Computed values

compound, symmetry, system, functional, remark, resistivity at 295 K for a film thickness of 5 nm [uOhm cm], resistivity at 295 K for a film thickness of 10 nm [uOhm cm], resistivity at 295 K for a film thickness of 20 nm [uOhm cm]
Ca2Pd3Ge, R-3m, "(11-20) top surface, current along [1-10-1], single crystal with fully diffuse surfaces", r2SCAN + a Boltzmann size-effect model, not checked against measurements; its bulk resistivity comes from a calculation that missed its lab check, 25.1, 19.1, 15.7